Task: estimate the PBE0-D3(BJ) result for gaseous TaO(NMe2)3.
Answer: distance from the central Ta to the ligand O atom 1.722 Å, distance from the central Ta to the ligand N atom 1.986 Å, intrinsic atomic orbital charge on the central Ta 1.54 e and Bader charge of the central Ta atom 2.64 e

Task: estimate the B3LYP-D4/C-PCM result for the second TS of Cl⁻-induced Ta–O bond scission in aqueous TaO(OH)2-OTaO(OH)2 (a molecular model of Ta2O5) (3 further explicit waters, etchant at 1 mol/L, a path on which the metal first binds the new group; at this point: Ta-O breaks).
Answer: tantalum–oxygen separation along the bond to the leaving group 3.221 Å and imag. freq. (abs. value) 99 cm⁻¹

Task: estimate the B3LYP-D4/C-PCM result for the first intermediate in the cleavage of the Ta–O bond of the Ta2O5 cluster model TaO(OH)2-OTaO(OH)2 by H2SO4 in aqueous solution (3 further explicit waters, etchant at 1 mol/L, its parts already together, a path on which the metal first binds the new group; at this point: with the bond whole and a new group other than water on the metal).
Answer: tantalum–oxygen separation along the bond to the leaving group 1.934 Å

Q: What does B3LYP-D4/C-PCM give for the first transition state in the aqueous cleavage of the Ta-O bond of TaO(OH)2-OTaO(OH)2 (a cluster model of Ta2O5) by HO2⁻ (keeping its O-O bond) (3 further explicit waters, etchant at 1 mol/L, a path on which the metal first binds the new group; at this point: Ta-O forms)?
A: The tantalum–oxygen separation along the bond to the leaving group is 2.090 Å, the imag. freq. (abs. value) is 91 cm⁻¹, the tantalum–oxygen separation along the forming bond is 3.066 Å and the angle θ between the incipient bond and the bond to the leaving group (LG) is 83 degrees.